Simulation summary

formula & case & functional & remark & result \\
\hline
SiH$_{4}$* → SiH$_{3}$* + H* on Mo(110) precovered with 5.3 Cl/nm² & A = 1.12 nm² & r²SCAN+rVV10//rev-vdW-DF2 & the same calculation in rev-vdW-DF2 missed its lab check on clean surfaces' barriers; the layer rearranges into a higher form than its reference, and a lower one may exist & E$_{a}$ of the reverse step, with the products adsorbed apart as the reference 0.58 eV; transition-state energy relative to the gas-phase reactant -1.95 eV \\
SiH$_{4}$(ads) → SiH$_{3}$(ads) + H(ads) on acetylacetonate-covered Ru(0001) (2.5 ligands/nm²) & 1.59 nm² cell, acac: acetylacetonate & r²SCAN+rVV10//rev-vdW-DF2 & the same calculation in rev-vdW-DF2 missed its lab check on clean surfaces' barriers & E$_{a}$ of the reverse step, with the products adsorbed apart as the reference 0.44 eV; transition-state energy relative to the gas-phase reactant -2.71 eV \\
the reaction HCl* → Cl* + H* on Si-terminated tetragonal MoSi2(112) precovered with 14.5 O per nm² & 1.24 nm² cell & RPBE//rev-vdW-DF2 & the surface itself rearranges; the layer rearranges into a higher form than its reference, and a lower one may exist; the layer has a lower arrangement that the search missed; may include a further rebuilding of the surface & E$_{a}$ of the reverse step, with the products adsorbed apart as the reference 2.08 eV \\
reaction Si$_{2}$H$_{6}$* + Cl* → SiH$_{3}$SiH$_{2}$* + HCl* on Rh(111) precovered with 4.0 Cl per nm² & A = 1.01 nm² & optB88-vdW//rev-vdW-DF2 & the same calculation in rev-vdW-DF2 missed its lab check on clean surfaces' barriers; an adsorbed state may be short-lived; a bond is so stretched that an adsorbate may be little more than its pieces; the path may rise further; only an estimate, as no saddle converged; further bonds break past the saddle; the top lies below the separated reactants or products & E$_{a}$ of the reverse step, with the products adsorbed apart as the reference 1.77 eV \\